Simulation summary

* NH2/H-terminated Si(100)-(2×1), one of each per dimer, with all NH2 groups on the same side of the dimer row, reaction N-H* + Hf(NEtMe)4 → N-Hf(NEtMe)3* + HNEtMe (first ligand exchange), 1.18 nm² cell: HSE06-D3(BJ)//r²SCAN+rVV10 (remark: r2SCAN+rVV10 missed its lab check on barriers) overall energy barrier including desorption (largest rise from any state to a later one) 0.39 eV
* outward diffusion of C at the Co/Si-terminated CoSi2(110) surface, 1.2 C atoms/nm², from its most stable site up to 2.15 Å deep to that on the surface: BEEF-vdW on rescaled rev-vdW-DF2 geometries (remark: not checked against measurements; a lower route may have been missed) overall barrier height excluding zero-point energy 0.29 eV
* (110) surface of tungsten carrying 0.9 F per nm² on the terrace, etch step *WF4 + *F → WF5(g) (the W is an adatom, and takes F from the terrace), 1.13 nm² cell: rev-vdW-DF2//r²SCAN+rVV10 (remark: not checked against measurements; a higher saddle may lie on the way; the open-shell product is less sure) overall barrier including desorption (largest rise from any state to a later one) 4.40 eV
* outward diffusion of H at the ferromagnetic Ni(111) surface, 2.1 H atoms/nm², from its most stable site up to 2.15 Å deep to that on the surface: BEEF-vdW on rescaled rev-vdW-DF2 geometries overall barrier height excluding zero-point energy 0.09 eV